First-principles data

cubic Sr2TiReO6 [Fm-3m] was studied in DFT (r2SCAN), where its density of states within about 0.4 eV of the Fermi level equals 0.210 states/eV per atom, its spin polarisation near the Fermi level equals 24.30 % and its largest spin moment on one atom equals 1.830 μB. Within DFT (PBEsol), hexagonal PdNiSi [P-62m] is found to have a density of states within about 0.4 eV of the Fermi level of 0.274 states/eV per atom. An isolated sheet of HfTaS2Se2 was studied in DFT (PBE) (remark: doubtful), where its density of states within about 0.4 eV of the Fermi level equals 0.368 states/eV per atom. Within DFT (r2SCAN), HfRe2 [P63/mmc] is found to have a density of states within about 0.4 eV of the Fermi level of 0.771 states/eV per atom.